* Hf2 S4 Te2 Zr1 (#12): r2SCAN (remark: doubtful: it includes the strain energy of another functional's geometry) formation energy -1.54 eV/atom
* Hf3 S3 Se1 Te2 (#157), 2D sheet, 1-layer slab: PBE+D3(BJ) formation energy -1.23 eV/atom
* Ga1 Sc1 Te2 Zr5 (#38): r2SCAN formation energy -0.74 eV/atom
* Li1 Na1 O6 Ta2 (#146): SevenNet-0 (machine-learned potential) formation energy -2.68 eV/atom
* ordered Ge0.5Si0.5S2 (#82): PBE+D3(BJ) (remark: doubtful: it includes the strain energy of another functional's geometry) formation energy -0.58 eV/atom
* Ru2 Ta1 Ti1 (#123): PET-MAD-S 1.6 (machine-learned potential) formation energy -0.62 eV/atom
* In1 Mo3 Se3 (#176): PW91 (remark: doubtful: it includes the strain energy of another functional's geometry) formation energy -0.43 eV/atom
* C2 Si1 Zr1 (#186): PET-OMAD-S (machine-learned potential) formation energy 0.01 eV/atom